DFT results

* monoclinic hafnium dioxide, hafnium-site copper (Cu_Hf), spin state with total moment 1 μB for defect charge 0 and 2 μB for defect charge -1, metastable form of the defect at charge 0: HSE (remark: the same atoms are lower as another defect; may be a broken-symmetry spin state; the spin is unsure) acceptor ionization energy (1-/0) 0.65 eV, (1-/0) CTL below the CBM 5.07 eV
* an adlayer of SiH on Co/Si-terminated CoSi2(110), 1.21 nm² cell: optB88-vdW//rev-vdW-DF2 (remark: not checked against measurements; at best metastable in rev-vdW-DF2) average formation energy per adsorbate with respect to SiH4 and H2 gases, 12.4 adsorbates/nm² -0.38 eV, average formation energy per adsorbate with respect to SiH4 and H2 gases, 13.2 adsorbates/nm² -0.28 eV, average formation energy per adsorbate with respect to SiH4 and H2 gases, 14.0 adsorbates/nm² -0.21 eV
* p(2×1)-O/Mo(110) (0.5 ML, threefold hollow), C atom (bonded to 2 C and O) of intact adsorbed hexafluoroacetylacetone (enol), surface concentration Γ = 0.89 nm⁻²: r2SCAN ΔSCF on r2SCAN+rVV10 geometries (remark: not checked against measurements; at best metastable, as a reacted form is lower) core-level C 1s binding-energy shift (relative to C bonded to O and 2 C in gaseous Hhfac, 1.23, 1.43 and 1.54 Å from its heavy neighbours, after adding the adsorbate-free surface's work function) -3.44 eV, initial-state part of the C 1s shift (relative to C bonded to O and 2 C in gaseous Hhfac, 1.23, 1.43 and 1.54 Å from its heavy neighbours, after adding the adsorbate-free surface's work function) -0.64 eV, final-state (screening) part of the C 1s shift (relative to C bonded to O and 2 C in gaseous Hhfac, 1.23, 1.43 and 1.54 Å from its heavy neighbours, after adding the adsorbate-free surface's work function) -2.80 eV
* hydroxylated α-cristobalite SiO2(101) (single silanols, 4.9 OH/nm²), C atom (bonded to 3 H and C; one of 6 alike) of intact adsorbed Al(iBu)3, surface concentration Γ = 0.61 nm⁻²: r2SCAN ΔSCF on r2SCAN+rVV10 geometries (remark: not checked against measurements) core-level C 1s binding-energy shift (relative to C bonded to 3 H and C in gaseous Al(iBu)3) -0.52 eV, initial-state part of the C 1s shift (relative to C bonded to 3 H and C in gaseous Al(iBu)3) 0.03 eV, final-state (screening) part of the C 1s shift (relative to C bonded to 3 H and C in gaseous Al(iBu)3) -0.55 eV
* otherwise H-saturated Si(001)(2×1), reaction SiHCl3(g) → SiHCl2* + Cl* (dissociative adsorption; SiHCl2 goes to the Si atom and Cl to the Ga atom) at the two atoms of one dimer (bare Si and bare Ga), 2.36 nm² surface cell: transition-state theory on rev-vdW-DF2//r2SCAN+rVV10 (remark: r2SCAN+rVV10 missed its lab check on barriers) log rate (base 10, s⁻¹ per free site) with the gas at 1 Torr as the initial state, at 400 °C 0.7, log rate (base 10, s⁻¹ per free site) with the gas at 1 Torr as the initial state, at 600 °C 0.9, log rate (base 10, s⁻¹ per free site) with the gas at 1 Torr as the initial state, at 800 °C 1.1, log rate (base 10, s⁻¹ per free site) with the gas at 1 Torr as the initial state, at 1000 °C 1.2, log10(k/s⁻¹) from the adsorbed state at 400 °C 9.1, log10(k/s⁻¹) from the adsorbed state at 600 °C 9.8
* tetragonal TaAs (tantalum monoarsenide) (No. 109), isolated [110] wire in vacuum, 0.95 nm in diameter,, Ta10As10 per period, 20 atoms in total: r²SCAN fraction of bulk bonds broken in the ideal cut (bond cutoff 3.13 Å) 23 %, ratio of undercoordinated to total atoms N_uc/N_tot for the ideal bulk truncation 70 %
* wz-CoO(0001) with 5.7 bridging OH nm⁻², as a model of the native oxide on cobalt, reaction Ru(EtCp)2 → C14H17Ru* + H* (by C-H scission; Ru(EtCp)2 = bis(ethylcyclopentadienyl)ruthenium) at a full inhibitor layer of aniline (bound by aniline + OH* → C6H6N* + H2O; 3.6 per nm²), in-plane cell area 1.40 nm², pressure of the gas 10 Pa: transition-state theory on HSE06-D3(BJ)//r2SCAN+rVV10 (remark: not checked against measurements; an unconfirmed saddle; other bonds change too; the product can fall back, so it assumes a further step that takes 1 s; with estimated vibrations) base-10 logarithm of the per-site net rate in s⁻¹ at 150 °C, assuming no competing reactions -20.3, base-10 logarithm of the per-site net rate in s⁻¹ at 250 °C, assuming no competing reactions -19.1, base-10 logarithm of the per-site net rate in s⁻¹ at 350 °C, assuming no competing reactions -18.3
* perovskite cell of 8 BaTiO3 units with 5 of its titanium atoms replaced by hafnium, one quasi-random cell, stress-free, space group Amm2: GGA-PBEsol (remark: not checked against measurements; its symmetry isn't settled) lowest zone-centre optical mode frequency (40-atom cell, LO–TO splitting neglected) 21 cm⁻¹, Gamma-point frequency of the top optical branch (40-atom cell, nonanalytic term omitted) 852 cm⁻¹
* gaseous dichlorobis(cyclopentadienyl)titanium (TiCp2Cl2), Cl atom (bonded to Ti; one of 2 alike), isolated molecule: r2SCAN ΔSCF on r2SCAN+rVV10 geometries chlorine 2p3/2 ionisation energy referred to the vacuum level and calibrated against one measured line 203.78 eV, Cl 2p3/2 binding energy minus that of Cl bonded to H in gaseous HCl -3.61 eV, ΔBE_initial(Cl 2p3/2) vs. Cl bonded to H in HCl(g) -1.71 eV, core-hole screening part of the Cl 2p3/2 CLS relative to Cl bonded to H in an isolated HCl molecule -1.90 eV
* HMe-amd adsorbed on Ni(111), HMe-amd: N,N'-dimethylacetamidine: rev-vdW-DF2 nearest surface Ni distance from adsorbate N 1.93 Å, nearest surface Ni distance from adsorbate C 1.94 Å, longest C-N bond length in the adsorbate 1.50 Å, C–C bond length in the adsorbate 1.52 Å
* gas-phase reaction SiH3(OSiH3) → SiH2(OSiH3) + H: PBE0-D3(BJ) d(Si-H) to the leaving ligand in the reactant 1.486 Å, sum of Wiberg-Mayer bond orders to the leaving ligand 0.92, relaxed force constant of the cleaved bond, before cleavage 280 N/m, sum of Bader atomic charges over the leaving ligand in the reactant -0.68 e, electronic bond dissociation energy without fragment relaxation 387 kJ/mol
* Sn-doped t-Hf0.5Zr0.5O2 (P42/nmc, 6.25% Sn on cation sites), 0% biaxial strain relative to the polar phase's (001) plane, lowest-energy orientation for this phase, one Hf15Zr15Sn2O64 SQS cell: GGA-PBEsol (remark: not checked against measurements) shortest lattice parameter of the pseudocubic cell 5.033 Å, length of the middle pseudocubic axis 5.066 Å, maximum pseudocubic lattice parameter 5.248 Å
* bixbyite In2O3 (Ia-3), Sc on In's site, charge +1, spin 1/2, on the In site with 6 O at a mean 2.19 Å, about C1 symmetry, nucleus: O with 3 In at 2.10 to 2.28 Å and 1 Sc at 2.17 Å, 2.67 Å from the atom with the most spin: PBEsol on HSE06 geometries isotropic ¹⁷O hyperfine constant A_iso -4.20 MHz, ¹⁷O anisotropic hfi parameter (A∥ − a)/2 -19.0 MHz, electric quadrupole interaction constant eQV_zz/h of O-17 -3.47 MHz, ∫(ρ↑ − ρ↓) dV over the atom's Voronoi cell 0.120 electrons
* gas-phase dissociation InMe(SH) → In(SH) + CH3: r2SCAN-D4//ωB97X-D3(BJ) (remark: not checked against measurements) bond cleavage energy at 0 K 0.81 eV
* Hf0.5Zr0.5O2:Zn (Pca2₁, 3.12% cation-site substitution, 1.56% of O sites vacant for charge balance), fully relaxed (zero stress), one Zr16Hf15ZnO63 SQS realization, single ferroelectric domain, Voigt axes 1 ∥ long lattice vector and 3 ∥ P counted from fluorite: r2SCAN+rVV10 (remark: not checked against measurements) elastic stiffness C44 85 GPa, elastic stiffness C55 84 GPa, elastic stiffness C66 121 GPa
* the gas-phase dissociation APTES⁺ → Si(OEt)3 + NH2CH2CH2CH2⁺ (rearranged), parent molecule: (3-aminopropyl)triethoxysilane: ωB97M-V//ωB97X-D3(BJ) (remark: not checked against measurements) E_diss at 0 K 1.99 eV